Relaxed structures from a DFT study of Al(CH3CH(CH2)CH3)3 adsorbed on Al-terminated NiAl(100)

They can include metastable forms and reference structures, such as a clean host or a free molecule. Learned potentials proposed many of the starting structures, and made any amorphous part.

A slab (Al73C12H27Ni54), relaxed in rev-vdW-DF2 with the first 72 atoms held:
166
Lattice="12.2214 0 0 0 12.2214 0 0 0 27.5" pbc="T T F"
Al 2.037 0 6
Al 6.111 0 6
Al 10.184 0 6
Al 0 2.037 6
Al 4.074 2.037 6
Al 8.148 2.037 6
Al 2.037 4.074 6
Al 6.111 4.074 6
Al 10.184 4.074 6
Al 0 6.111 6
Al 4.074 6.111 6
Al 8.148 6.111 6
Al 2.037 8.148 6
Al 6.111 8.148 6
Al 10.184 8.148 6
Al 0 10.184 6
Al 4.074 10.184 6
Al 8.148 10.184 6
Ni 0 0 7.44
Ni 4.074 0 7.44
Ni 8.148 0 7.44
Ni 2.037 2.037 7.44
Ni 6.111 2.037 7.44
Ni 10.184 2.037 7.44
Ni 0 4.074 7.44
Ni 4.074 4.074 7.44
Ni 8.148 4.074 7.44
Ni 2.037 6.111 7.44
Ni 6.111 6.111 7.44
Ni 10.184 6.111 7.44
Ni 0 8.148 7.44
Ni 4.074 8.148 7.44
Ni 8.148 8.148 7.44
Ni 2.037 10.184 7.44
Ni 6.111 10.184 7.44
Ni 10.184 10.184 7.44
Al 2.037 0 8.881
Al 6.111 0 8.881
Al 10.184 0 8.881
Al 0 2.037 8.881
Al 4.074 2.037 8.881
Al 8.148 2.037 8.881
Al 2.037 4.074 8.881
Al 6.111 4.074 8.881
Al 10.184 4.074 8.881
Al 0 6.111 8.881
Al 4.074 6.111 8.881
Al 8.148 6.111 8.881
Al 2.037 8.148 8.881
Al 6.111 8.148 8.881
Al 10.184 8.148 8.881
Al 0 10.184 8.881
Al 4.074 10.184 8.881
Al 8.148 10.184 8.881
Ni 0 0 10.321
Ni 4.074 0 10.321
Ni 8.148 0 10.321
Ni 2.037 2.037 10.321
Ni 6.111 2.037 10.321
Ni 10.184 2.037 10.321
Ni 0 4.074 10.321
Ni 4.074 4.074 10.321
Ni 8.148 4.074 10.321
Ni 2.037 6.111 10.321
Ni 6.111 6.111 10.321
Ni 10.184 6.111 10.321
Ni 0 8.148 10.321
Ni 4.074 8.148 10.321
Ni 8.148 8.148 10.321
Ni 2.037 10.184 10.321
Ni 6.111 10.184 10.321
Ni 10.184 10.184 10.321
Al 2.04 0.001 11.761
Al 4.072 2.036 11.781
Al 8.139 2.023 11.786
Al 0.019 2.052 11.778
Al 2.042 4.078 11.765
Al 6.129 4.067 11.769
Al 10.182 4.081 11.761
Al 0.002 6.106 11.776
Al 4.08 6.118 11.754
Al 8.16 6.119 11.793
Al 10.18 8.147 11.79
Al 2.046 8.162 11.767
Al 6.118 8.154 11.773
Al 4.08 10.193 11.793
Al 8.138 10.181 11.791
Al 12.198 10.179 11.78
Al 6.104 12.216 11.79
Al 10.156 12.194 11.793
Ni 10.209 2.02 13.132
Ni 12.197 0.017 13.153
Ni 6.116 2.061 13.248
Ni 4.079 4.101 13.2
Ni 2.071 6.117 13.215
Ni 6.101 6.087 13.198
Ni 0.037 8.143 13.202
Ni 4.069 8.129 13.237
Ni 4.018 0.025 13.291
Ni 2.034 2.076 13.28
Ni 0.04 4.074 13.267
Ni 8.15 4.075 13.338
Ni 10.207 6.062 13.283
Ni 8.154 8.21 13.306
Ni 2.004 10.194 13.303
Ni 6.158 10.168 13.327
Ni 10.083 10.191 13.344
Ni 8.148 12.141 13.333
Al 1.962 0.029 14.575
Al 6.069 0.031 14.585
Al 8.19 1.981 14.601
Al 4.078 2.086 14.634
Al 10.224 4.003 14.574
Al 2.071 4.109 14.644
Al 6.095 4.084 14.646
Al 0.048 6.122 14.629
Al 4.087 6.106 14.64
Al 8.139 6.153 14.618
Al 2.036 8.145 14.636
Al 6.09 8.09 14.583
Al 10.241 8.106 14.598
Al 4.077 10.178 14.594
Al 12.151 10.2 14.601
Al 10.23 0.059 14.747
Al 12.214 2.041 14.735
Al 8.104 10.171 14.907
H 10.127 4.052 16.691
H 1.79 12.098 16.672
C 8.429 10.042 16.912
Al 11.242 1.169 17.037
H 8.92 9.054 17.032
H 5.711 9.131 17.115
H 9.236 10.784 17.08
H 6.078 11.691 17.113
H 1.925 2.099 17.769
H 0.11 3.893 17.8
C 10.149 3.891 17.82
C 1.694 12.151 17.809
H 3.461 1.212 17.94
H 8.956 2.088 17.861
H 7.454 0.166 18.009
H 8.026 4.371 17.957
H 6.817 8.085 18.044
C 6.341 9.079 18.023
H 1.951 9.989 17.953
C 7.382 10.199 18.028
H 3.482 10.905 18.019
C 6.713 11.573 18.016
C 10.001 2.387 18.064
H 11.609 5.5 18.07
H 9.1 5.79 18.117
H 12.01 11.148 18.056
C 0.2 12.172 18.134
C 2.397 1.216 18.229
C 11.498 4.426 18.289
C 2.422 10.911 18.326
C 8.987 4.72 18.365
H 5.662 9.152 18.888
H 6.052 11.711 18.887
H 7.927 10.122 18.991
H 10.163 2.193 19.143
H 0.077 0.245 19.196
H 2.343 1.334 19.324
H 11.6 4.288 19.378
H 2.386 10.887 19.428
H 8.941 4.627 19.463

A slab (Al73C12H27Ni54), relaxed in rev-vdW-DF2 with the first 72 atoms held:
166
Lattice="12.2214 0 0 0 12.2214 0 0 0 27.5" pbc="T T F"
Al 2.037 0 6
Al 6.111 0 6
Al 10.184 0 6
Al 0 2.037 6
Al 4.074 2.037 6
Al 8.148 2.037 6
Al 2.037 4.074 6
Al 6.111 4.074 6
Al 10.184 4.074 6
Al 0 6.111 6
Al 4.074 6.111 6
Al 8.148 6.111 6
Al 2.037 8.148 6
Al 6.111 8.148 6
Al 10.184 8.148 6
Al 0 10.184 6
Al 4.074 10.184 6
Al 8.148 10.184 6
Ni 0 0 7.44
Ni 4.074 0 7.44
Ni 8.148 0 7.44
Ni 2.037 2.037 7.44
Ni 6.111 2.037 7.44
Ni 10.184 2.037 7.44
Ni 0 4.074 7.44
Ni 4.074 4.074 7.44
Ni 8.148 4.074 7.44
Ni 2.037 6.111 7.44
Ni 6.111 6.111 7.44
Ni 10.184 6.111 7.44
Ni 0 8.148 7.44
Ni 4.074 8.148 7.44
Ni 8.148 8.148 7.44
Ni 2.037 10.184 7.44
Ni 6.111 10.184 7.44
Ni 10.184 10.184 7.44
Al 2.037 0 8.881
Al 6.111 0 8.881
Al 10.184 0 8.881
Al 0 2.037 8.881
Al 4.074 2.037 8.881
Al 8.148 2.037 8.881
Al 2.037 4.074 8.881
Al 6.111 4.074 8.881
Al 10.184 4.074 8.881
Al 0 6.111 8.881
Al 4.074 6.111 8.881
Al 8.148 6.111 8.881
Al 2.037 8.148 8.881
Al 6.111 8.148 8.881
Al 10.184 8.148 8.881
Al 0 10.184 8.881
Al 4.074 10.184 8.881
Al 8.148 10.184 8.881
Ni 0 0 10.321
Ni 4.074 0 10.321
Ni 8.148 0 10.321
Ni 2.037 2.037 10.321
Ni 6.111 2.037 10.321
Ni 10.184 2.037 10.321
Ni 0 4.074 10.321
Ni 4.074 4.074 10.321
Ni 8.148 4.074 10.321
Ni 2.037 6.111 10.321
Ni 6.111 6.111 10.321
Ni 10.184 6.111 10.321
Ni 0 8.148 10.321
Ni 4.074 8.148 10.321
Ni 8.148 8.148 10.321
Ni 2.037 10.184 10.321
Ni 6.111 10.184 10.321
Ni 10.184 10.184 10.321
Al 4.072 2.032 11.772
Al 8.147 2.032 11.775
Al 12.213 2.042 11.772
Al 2.031 4.072 11.774
Al 6.113 4.071 11.762
Al 10.186 4.065 11.765
Al 0.007 6.136 11.788
Al 4.082 6.101 11.767
Al 8.133 6.099 11.761
Al 6.12 8.142 11.764
Al 2.031 8.166 11.785
Al 10.205 8.177 11.789
Al 4.066 10.182 11.778
Al 8.171 10.184 11.789
Al 12.213 10.186 11.794
Al 2.031 12.218 11.805
Al 6.102 12.212 11.779
Al 10.182 12.211 11.804
Ni 10.164 6.101 13.138
Ni 6.11 2.047 13.229
Ni 4.108 4.069 13.228
Ni 2.047 6.121 13.21
Ni 4.12 8.118 13.194
Ni 8.141 8.114 13.201
Ni 8.124 12.219 13.243
Ni 2.027 2.038 13.252
Ni 10.162 2.07 13.266
Ni 8.118 4.065 13.251
Ni 12.209 4.114 13.325
Ni 6.12 6.076 13.279
Ni 1.976 10.208 13.307
Ni 6.118 10.165 13.277
Ni 0.002 12.196 13.266
Ni 4.057 12.207 13.258
Ni 0.026 8.255 13.37
Ni 10.284 10.179 13.424
Al 6.093 0.004 14.624
Al 10.157 0.048 14.641
Al 4.074 2.037 14.624
Al 12.211 2.027 14.556
Al 2.073 4.098 14.585
Al 10.15 4.128 14.611
Al 4.072 6.105 14.637
Al 8.169 6.105 14.644
Al 12.209 6.165 14.632
Al 2.119 8.128 14.603
Al 6.128 8.125 14.629
Al 10.143 8.063 14.604
Al 4.056 10.153 14.589
Al 8.165 10.162 14.6
Al 2.069 0.055 14.748
Al 8.129 2.024 14.653
Al 6.104 4.048 14.654
Al 0.058 10.301 14.911
H 11.846 8.857 16.469
H 0.135 2.283 16.58
C 0.16 9.682 16.995
H 1.136 9.195 17.19
Al 1.336 11.654 17.196
H 3.26 10.03 17.486
H 9.969 11.026 17.494
H 2.403 2.294 17.63
H 9.628 9.285 17.56
H 4.179 0.286 17.713
C 0.217 2.236 17.718
H 1.63 3.902 17.685
H 5.631 10.49 17.724
H 10.309 2.667 17.911
H 11.343 4.125 17.881
H 11.293 0.437 17.965
C 0.118 0.763 18.108
C 1.562 2.865 18.058
C 10.116 10.117 18.099
C 11.277 3.082 18.235
C 2.883 10.825 18.165
C 11.594 9.808 18.33
C 4.047 11.765 18.53
H 11.332 7.656 18.559
C 5.374 11.008 18.662
H 6.207 11.687 18.911
H 12.016 10.615 18.954
C 11.75 8.505 19.126
H 2.547 10.288 19.076
H 9.587 10.254 19.054
H 0.305 0.683 19.198
H 1.697 2.898 19.152
H 11.286 3.095 19.337
H 0.588 8.287 19.331
H 5.304 10.246 19.456
C 3.747 0.314 19.819
H 2.786 0.844 19.764
H 4.532 1.054 20.039
H 11.219 8.567 20.089
H 3.693 11.837 20.672

A slab (Al73C12H27Ni54), relaxed in rev-vdW-DF2 with the first 72 atoms held:
166
Lattice="12.2214 0 0 0 12.2214 0 0 0 27.5" pbc="T T F"
Al 2.037 0 6
Al 6.111 0 6
Al 10.184 0 6
Al 0 2.037 6
Al 4.074 2.037 6
Al 8.148 2.037 6
Al 2.037 4.074 6
Al 6.111 4.074 6
Al 10.184 4.074 6
Al 0 6.111 6
Al 4.074 6.111 6
Al 8.148 6.111 6
Al 2.037 8.148 6
Al 6.111 8.148 6
Al 10.184 8.148 6
Al 0 10.184 6
Al 4.074 10.184 6
Al 8.148 10.184 6
Ni 0 0 7.44
Ni 4.074 0 7.44
Ni 8.148 0 7.44
Ni 2.037 2.037 7.44
Ni 6.111 2.037 7.44
Ni 10.184 2.037 7.44
Ni 0 4.074 7.44
Ni 4.074 4.074 7.44
Ni 8.148 4.074 7.44
Ni 2.037 6.111 7.44
Ni 6.111 6.111 7.44
Ni 10.184 6.111 7.44
Ni 0 8.148 7.44
Ni 4.074 8.148 7.44
Ni 8.148 8.148 7.44
Ni 2.037 10.184 7.44
Ni 6.111 10.184 7.44
Ni 10.184 10.184 7.44
Al 2.037 0 8.881
Al 6.111 0 8.881
Al 10.184 0 8.881
Al 0 2.037 8.881
Al 4.074 2.037 8.881
Al 8.148 2.037 8.881
Al 2.037 4.074 8.881
Al 6.111 4.074 8.881
Al 10.184 4.074 8.881
Al 0 6.111 8.881
Al 4.074 6.111 8.881
Al 8.148 6.111 8.881
Al 2.037 8.148 8.881
Al 6.111 8.148 8.881
Al 10.184 8.148 8.881
Al 0 10.184 8.881
Al 4.074 10.184 8.881
Al 8.148 10.184 8.881
Ni 0 0 10.321
Ni 4.074 0 10.321
Ni 8.148 0 10.321
Ni 2.037 2.037 10.321
Ni 6.111 2.037 10.321
Ni 10.184 2.037 10.321
Ni 0 4.074 10.321
Ni 4.074 4.074 10.321
Ni 8.148 4.074 10.321
Ni 2.037 6.111 10.321
Ni 6.111 6.111 10.321
Ni 10.184 6.111 10.321
Ni 0 8.148 10.321
Ni 4.074 8.148 10.321
Ni 8.148 8.148 10.321
Ni 2.037 10.184 10.321
Ni 6.111 10.184 10.321
Ni 10.184 10.184 10.321
Al 2.051 0.003 11.781
Al 6.121 0.009 11.809
Al 0.006 2.03 11.786
Al 4.077 2.041 11.779
Al 8.156 2.046 11.773
Al 2.042 4.062 11.776
Al 6.112 4.073 11.789
Al 10.18 4.068 11.77
Al 4.063 6.102 11.77
Al 8.142 6.115 11.784
Al 12.217 6.108 11.765
Al 2.029 8.141 11.758
Al 6.111 8.163 11.777
Al 10.174 8.15 11.778
Al 4.075 10.185 11.77
Al 8.153 10.191 11.777
Al 12.213 10.177 11.773
Al 10.185 12.22 11.79
Ni 0.007 4.074 13.202
Ni 2.014 6.117 13.236
Ni 6.083 6.143 13.204
Ni 10.184 6.107 13.219
Ni 0.005 8.124 13.238
Ni 4.036 8.143 13.223
Ni 2.038 10.151 13.221
Ni 0.03 12.203 13.217
Ni 8.15 0.042 13.291
Ni 2.055 2.029 13.332
Ni 6.149 2.034 13.287
Ni 10.181 2.047 13.3
Ni 4.05 4.072 13.284
Ni 8.17 4.071 13.313
Ni 8.135 8.172 13.314
Ni 6.109 10.207 13.25
Ni 10.182 10.16 13.29
Ni 4.097 12.216 13.251
Al 0.003 2.022 14.645
Al 4.121 2.022 14.607
Al 2.004 4.097 14.629
Al 6.097 4.128 14.607
Al 10.235 4.104 14.609
Al 4.06 6.121 14.631
Al 8.121 6.124 14.626
Al 12.21 6.096 14.647
Al 2.025 8.138 14.635
Al 10.202 8.112 14.624
Al 6.058 8.156 14.623
Al 0.014 10.17 14.629
Al 4.07 10.177 14.633
Al 8.133 10.227 14.606
Al 2.049 12.171 14.628
Al 10.237 12.207 14.617
Al 8.157 2.048 14.652
Al 6.093 12.199 14.799
H 7.369 2.5 16.617
H 8.096 9.925 16.645
H 3.945 2.021 16.671
H 8.773 1.338 16.808
C 7.879 1.778 17.317
Al 6.472 0.298 17.48
H 8.499 4.526 17.516
H 10.034 3.619 17.587
H 8.897 7.852 17.741
H 10.343 9.891 17.717
C 3.942 2.075 17.818
H 1.908 2.895 17.778
H 5.61 3.493 17.79
H 4.004 4.26 17.767
C 8.16 9.919 17.791
H 9.64 11.527 17.755
H 1.983 1.114 17.883
H 7.121 7.999 17.86
C 9.526 10.501 18.135
C 2.466 2.048 18.212
C 4.581 3.414 18.174
C 9.116 3.869 18.151
C 8.076 8.444 18.182
C 4.734 0.873 18.323
H 6.067 10.151 18.253
C 6.994 10.756 18.305
H 4.091 12.194 18.278
C 8.361 2.593 18.535
H 10.139 1.408 18.956
H 9.419 4.445 19.04
H 7.456 2.9 19.096
H 9.654 10.534 19.23
H 2.376 2.105 19.31
H 4.621 3.527 19.27
H 8.138 8.35 19.279
H 4.939 1.029 19.402
H 7.156 10.941 19.388
C 9.213 1.726 19.465
H 8.676 0.821 19.783
H 9.503 2.288 20.366

A slab (Al73C12H27Ni54), relaxed in rev-vdW-DF2 with the first 72 atoms held:
166
Lattice="12.2214 0 0 0 12.2214 0 0 0 27.5" pbc="T T F"
Al 2.037 0 6
Al 6.111 0 6
Al 10.184 0 6
Al 0 2.037 6
Al 4.074 2.037 6
Al 8.148 2.037 6
Al 2.037 4.074 6
Al 6.111 4.074 6
Al 10.184 4.074 6
Al 0 6.111 6
Al 4.074 6.111 6
Al 8.148 6.111 6
Al 2.037 8.148 6
Al 6.111 8.148 6
Al 10.184 8.148 6
Al 0 10.184 6
Al 4.074 10.184 6
Al 8.148 10.184 6
Ni 0 0 7.44
Ni 4.074 0 7.44
Ni 8.148 0 7.44
Ni 2.037 2.037 7.44
Ni 6.111 2.037 7.44
Ni 10.184 2.037 7.44
Ni 0 4.074 7.44
Ni 4.074 4.074 7.44
Ni 8.148 4.074 7.44
Ni 2.037 6.111 7.44
Ni 6.111 6.111 7.44
Ni 10.184 6.111 7.44
Ni 0 8.148 7.44
Ni 4.074 8.148 7.44
Ni 8.148 8.148 7.44
Ni 2.037 10.184 7.44
Ni 6.111 10.184 7.44
Ni 10.184 10.184 7.44
Al 2.037 0 8.881
Al 6.111 0 8.881
Al 10.184 0 8.881
Al 0 2.037 8.881
Al 4.074 2.037 8.881
Al 8.148 2.037 8.881
Al 2.037 4.074 8.881
Al 6.111 4.074 8.881
Al 10.184 4.074 8.881
Al 0 6.111 8.881
Al 4.074 6.111 8.881
Al 8.148 6.111 8.881
Al 2.037 8.148 8.881
Al 6.111 8.148 8.881
Al 10.184 8.148 8.881
Al 0 10.184 8.881
Al 4.074 10.184 8.881
Al 8.148 10.184 8.881
Ni 0 0 10.321
Ni 4.074 0 10.321
Ni 8.148 0 10.321
Ni 2.037 2.037 10.321
Ni 6.111 2.037 10.321
Ni 10.184 2.037 10.321
Ni 0 4.074 10.321
Ni 4.074 4.074 10.321
Ni 8.148 4.074 10.321
Ni 2.037 6.111 10.321
Ni 6.111 6.111 10.321
Ni 10.184 6.111 10.321
Ni 0 8.148 10.321
Ni 4.074 8.148 10.321
Ni 8.148 8.148 10.321
Ni 2.037 10.184 10.321
Ni 6.111 10.184 10.321
Ni 10.184 10.184 10.321
Al -0.001 2.031 11.771
Al 4.08 2.037 11.773
Al 8.143 2.037 11.773
Al 2.042 4.079 11.758
Al 6.113 4.064 11.766
Al 10.18 4.063 11.772
Al 0.011 6.111 11.769
Al 4.062 6.1 11.761
Al 8.152 6.13 11.786
Al 2.039 8.15 11.772
Al 6.128 8.173 11.783
Al 10.182 8.158 11.783
Al 4.088 10.188 11.79
Al 8.132 10.182 11.791
Al 12.213 10.179 11.777
Al 2.029 12.214 11.779
Al 6.11 12.211 11.801
Al 10.178 12.216 11.807
Ni 6.095 6.1 13.146
Ni 4.056 0.004 13.232
Ni 2.045 2.068 13.207
Ni 0.034 4.069 13.214
Ni 10.196 6.097 13.188
Ni 0.047 8.128 13.249
Ni 4.073 8.124 13.178
Ni 10.189 2.033 13.262
Ni 6.101 2.067 13.267
Ni 4.047 4.074 13.261
Ni 8.141 4.1 13.317
Ni 2.046 6.085 13.27
Ni 8.153 8.235 13.348
Ni 2.021 10.187 13.314
Ni 10.113 10.19 13.296
Ni 8.148 12.183 13.27
Ni 12.209 12.208 13.262
Ni 6.187 10.171 13.422
Al 2.031 0.043 14.616
Al 6.081 0.044 14.636
Al 0.016 2.042 14.627
Al 4.062 2.031 14.648
Al 8.148 2.017 14.56
Al 6.084 4.124 14.61
Al 10.225 4.093 14.598
Al 4.093 6.118 14.645
Al 8.144 6.149 14.635
Al 12.216 6.094 14.636
Al 2.079 8.126 14.633
Al 6.061 8.059 14.606
Al 10.236 8.098 14.585
Al 4.077 10.168 14.605
Al 12.175 10.169 14.587
Al 10.214 0.041 14.74
Al 2.028 4.059 14.651
Al 8.19 10.274 14.889
H 7.89 8.811 16.461
H 8.3 2.365 16.607
H 12.106 10.334 16.74
C 8.337 9.687 16.987
H 9.345 9.282 17.206
Al 9.425 11.681 17.171
H 5.594 9.15 17.504
H 5.849 10.908 17.464
C 8.336 2.234 17.738
H 10.522 2.182 17.675
H 7.095 0.475 17.774
H 2.094 10.329 17.841
H 6.231 2.782 17.908
H 9.842 3.81 17.921
H 0.643 8.272 17.857
C 12.126 10.329 17.883
H 1.359 11.955 17.896
C 8.135 0.748 18.031
H 7.349 4.174 17.987
H 11.095 8.392 17.965
C 6.033 9.999 18.058
C 9.709 2.744 18.165
C 7.213 3.118 18.278
C 12.038 8.86 18.291
C 7.52 9.764 18.308
C 1.262 10.919 18.261
C 10.943 11.167 18.386
H 7.369 7.6 18.529
H 11.31 12.159 18.714
H 7.89 10.593 18.937
H 5.486 10.096 19.009
H 8.215 0.609 19.129
C 7.732 8.469 19.105
H 9.828 2.628 19.256
H 8.797 8.305 19.328
H 10.521 10.699 19.297
H 7.193 3.068 19.379
H 12.095 8.772 19.388
H 1.371 10.937 19.358
H 7.183 8.5 20.059
